PbCdSSe (Pmm2), on the lattice of HgCdSSe by GGA-PBE -> theoretical band gap 0.37 eV